rev-vdW-DF2 run on bare tetragonal SrTiO3(001), TiO2-ended, ordered monolayer of the phosphonic acid C12H27O3P (R-PO(OH)2 → RPO3H* + H*, R = dodecyl, H* on a surface anion), 2.2 molecules per nm², 2 per cell (remark: not checked against measurements) finished: monolayer formation energy per molecule from the uncoated substrate and the vapor (negative values favorable) = -3.79 eV, energy change per unit area on reaction of the gas with the uncoated surface (negative if energy is released) = -8.4 eV/nm²
r2SCAN+rVV10 run on amorphous InGaZnO4 network, reaction In-O + NH3 → In-NH2 + H-O of one molecule with one In-O bond, at one 2.19 Å bond picked as typical, with the attacked In bonded to 6 O, and the leaving O to 4 In at angles of 108°, 112° and 139° to the bond, with the molecule beside it, before it reacts (remark: a learned potential made the glass) finished: QTAIM charge of the attacked In center = 1.98 e, AIM charge on the departing oxygen atom = -1.27 e, Bader charge on the N atom of the molecule = -1.31 e, AIM charge on the hydrogen atom being transferred = 0.47 e
rev-vdW-DF2 run on the reaction CH3CH2I* → CH3CHI* + H* on Ru(0001) precovered with 3.1 Me-amd per nm², 1.59 nm² cell, Me-amd: N,N'-dimethylacetamidinate (remark: the barrier may be too high, as the path starts above the reactants' lowest state; further bonds break past the saddle) finished: breaking C-H bond distance at the TS = 1.45 Å, rigid-slab imaginary frequency at the first-order saddle point, given as a positive number = 1007 cm-1, net Bader charge of the adsorbate at the transition state = -0.23 e, ZPE correction to the forward barrier = -0.12 eV
rev-vdW-DF2 run on bare rutile TiO2(110), ordered monolayer of the carboxylic acid C7HF5O2 (R-COOH → RCOO* + H*, R = pentafluorophenyl, H* on a surface anion), surface density 3.49 molecules per nm², 2 in each cell (remark: this kind of calculation missed its lab check; sensitive to the slab's thickness; such tilts were far too large) finished: average tilt of the tails away from the perpendicular to the surface = 19.5 degrees
HSE06-D3(BJ) on r2SCAN+rVV10 geometries run on parallel bilayer of CdI2-type ZnBr2 on HfSe2 midway between AbC AbC and AbC BcA stacking, stacking listed bottom to top, anions in uppercase, layers strained to a common in-plane lattice constant (remark: not checked against measurements) finished: potential step ΔV (upper minus lower vacuum) = 59.3 mV
DFT (r2SCAN) run on amorphous In-Ga-Zn-O (In:Ga:Zn = 1:4:1), Ga atom (bonded to 4 O at 1.78 to 1.87 Å) (the lower in coupling of 2 such), sample 5, generated by quenching, no defect introduced (remark: such values missed their lab check; a learned potential made the glass) finished: ⁷¹Ga quadrupolar coupling constant C_Q = -21.1 MHz, EFG asymmetry parameter η = 0.59
r2SCAN+rVV10 run on a free-standing (001) film of 6 cation layers cut from monoclinic (P21/c) ZrO2, 2×1 cell, bare, doped with 1 Ti for Zr per 54 Å² cell, dopants in the second cation layer (remark: not checked against measurements; the k-mesh can miss a band edge) finished: ionization potential (IP) at the face nearest the dopants = 8.10 eV, energy from the valence band maximum to the vacuum level at the far face = 8.07 eV, EA (surface nearest the dopants) = 4.59 eV, electron affinity of the far surface = 4.56 eV, calculated bandgap (counting any surface states) = 3.51 eV
r2SCAN-D4/SMD//B3LYP-D4 run on Cd–S oxidation by H2O2(aq) in CdS modeled as the Cd(OH)(H2O)2-SH cluster, explicit solvation by 3 extra waters, 1 molar etchant, oxidation in more than one elementary step (remark: this method missed its lab check; the metal has fewer neighbors than in many solids, so may react far more easily than its film; the metal may hold too few waters; ωB97M-V's barriers on metals are below measured ones) finished: free energy of activation ΔG_act (25 °C, max. rise from reactants or any prior minimum) = 68.5 kJ mol⁻¹, per-bond log10 TST rate (rate in s⁻¹) for 1 M etchant at T = 25 °C = 0.8